Computed values

compound & case & method & remark & trajectory's peak potential energy above that of the defect-free crystal [eV] \\
\hline
InGaZnO4 & recoiling O atom, layered, Ga/Zn-ordered structure, axes b < a < c, bonded to 3 In and 1 Zn, 182-atom cell at 0 K, kicked about 3° off [001], 60° from pointing at a bonded neighbour, on a line that passes 1.7 Å from the Zn atom 4.1 Å ahead, one trajectory after a recoil of 14.3 eV & HSE06 on r2SCAN geometries & not checked against measurements; may be off, as a trajectory didn't conserve energy well & 11.83 \\
Sb2Te3 & recoiling Sb atom, tetradymite structure, bonded to 6 Te, 140-atom cell at 0 K, at r2SCAN+rVV10's lattice, kicked about 3° off the line of one of its bonds, away from that neighbour, 3° from pointing at a bonded neighbour, 127° from the c axis, on a line that passes 0.2 Å from the Te atom 3.2 Å ahead, one trajectory after a recoil of 22.6 eV & PBEsol on r2SCAN geometries & not checked against measurements & 11.42 \\